Calculations on Cu substituting for Si at the coincidence interface of tetragonal WSi2(110) with Ta-terminated WC-type TaN(0001) (one solute atom per 0.71 nm², matched at 4:9 surface cells, rotated by 0.2°, TaN strained by 3.1% and 2.3%) with r²SCAN (remark: not checked against measurements; an idealized interface, with no sites tried inside the TaN; the host has moments that may be an artifact; the conductor would break within itself first) yield a segregation energy at the TaN fracture surface relative to substitutional solute in bulk WSi2 (negative if favourable) of 0.15 eV.